Computed values

[optB88-vdW on rev-vdW-DF2 geometries] pristine Cu(111), ordered monolayer of the carboxylic acid C13H23F3O2 (R-COOH → RCOO* + ½ H2, R = 12,12,12-trifluorododecyl) (remark: this kind of calculation missed its lab check): packing density with the lowest energy per molecule (out of 3.04, 3.64 and 4.55) = 4.55 molecules/nm²
[optB88-vdW on rev-vdW-DF2 geometries] pristine m-HfO2(-111), ordered monolayer of the carboxylic acid C19H38O2 (R-COOH → RCOO* + H*, R = octadecyl, H* on a surface anion) (remark: this kind of calculation missed its lab check): packing density with the lowest energy per molecule (out of 2.29 and 4.58) = 2.29 molecules/nm²